Computed values

hafnium tantalum vanadium germanide (HfTaV2Ge2) (Cmcm) by LDA -> calculated bandgap energy 0.00 eV
cesium potassium platinum oxide (CsKPt2O4) (Amm2), (010) surface, 7.6 Å thick by GGA-PBEsol -> calculated bandgap energy 0.00 eV
Ti2V3Mo2 (C2/m) by HSE12s -> calculated bandgap energy 0.00 eV
MgLa3Al2 intermetallic (P4/mmm), (110) surface, 5.3 Å thick by HSE -> calculated bandgap energy 0.00 eV